Simulation summary

| Formula | System | Functional | Remark | Ionisation energy [eV] |
|---|---|---|---|---|
| Ge₄NBr₄Cl | isolated sheet | HSE06@PBE | doubtful | 6.3 |